First-principles data

formula, case, functional, remark, "Et − Ev (+1/0), a-Si3N4 [eV]", "Et − Ev (0/-1), a-Si3N4 [eV]"
Si dangling bond (backed by three N) near the interface of SiO2 on Si3N4, distance from interface 1 into the amorphous Si3N4: 6.8 Å, TASK, one site in one model; a metastable level in HSE06; a nearby site is lower; a lower state of another sort isn't counted; the same calculation in HSE06 missed its lab check, 3.28, 3.13